We ran DFT (r2SCAN) on a neutral Al-site vacancy (V_Al) (8-fold site) in Al3Cu2Rh in P-3m1 (36-atom cell) and found that its N(E) within ~0.4 eV of E_F is 0.250 states/eV per atom.